{"compound": "an O vacancy with 2 N in place of 2 O beside it near the interface of amorphous SiO2 on amorphous InGaZnO4 (model 2)", "system": "1.2 Å into the amorphous InGaZnO4 from interface 1", "method": "HISS", "remark": "one site in one model; a metastable level in HSE06; includes a wider rearrangement of the stack; the same calculation in HSE06 missed its lab check", "transition level above valence band of amorphous InGaZnO4 (+3/+2) [eV]": 1.36}
{"compound": "V_O + NH complex near the a-Al₂O₃/a-InGaZnO₄ interface", "system": "depth in a-InGaZnO₄ = 2.4 Å, relative to interface 1", "method": "r²SCAN", "remark": "one site in one model; a metastable level in HSE06; the glass itself may hold the carrier; the same calculation in HSE06 missed its lab check", "transition level above valence band of amorphous InGaZnO4 (+1/0) [eV]": 0.13}